First-principles data

pristine (110) facet of rutile-phase SnO2, etch step CH3Cl(g) → CH3 (on 1 O) + Cl (on 1 Sn) (CH3Cl breaking its C-Cl bond), simulation cell of 1.29 nm² by r2SCAN+rVV10 (remark: sensitive to the slab's thickness) -> ZPE(TS) − ZPE(adsorbed reactant) -0.01 eV, change in zero-point energy from the separated reactants to the transition state 0.03 eV, zero-point vibrational energy (ZPVE) correction to the pre-reaction adsorption energy 0.04 eV, zero-point vibrational energy (ZPVE) contribution to the reaction energy from isolated reactants to product 0.07 eV